Calculated properties

1. half-Heusler lithium zinc arsenide: HSE06, of the electrons alone, at long wavelengths optical birefringence 0.000, index of refraction 3.120